[HSE06 hybrid DFT] substitutional F at the O site in a-InGaZnO with In:Ga:Zn = 2:1:1, O site originally coordinated by Zn (1.97 Å) and three In (2.16, 2.18 and 2.26 Å) (remark: a learned potential made the glass; not checked against measurements; one site in one model): reaction energy of filling the O vacancy (negative if favourable) (from ½F2, charge 0 when empty and +1 when filled, Fermi level at the conduction band minimum) = -4.81 eV, reaction energy of filling the O vacancy (negative if favourable) (from ½F2, charge +2 when empty and +1 when filled, Fermi level at the conduction band minimum) = -4.52 eV
[DD-PBE0] N on O's site in amorphous Ga-Zn oxide (Ga:Zn = 5:1), at an O site originally bonded to Ga at 1.84 Å, Ga at 1.92 Å, Ga at 1.96 Å (remark: a learned potential made the glass; not checked against measurements, and a related check on crystals missed; one site in one model): reaction energy of filling the O vacancy (negative if favourable) (from ½N2, charge 0 when empty and -1 when filled, Fermi level at the conduction band minimum) = -1.60 eV, reaction energy of filling the O vacancy (negative if favourable) (from ½N2, charge +2 when empty and -1 when filled, Fermi level at the conduction band minimum) = -2.96 eV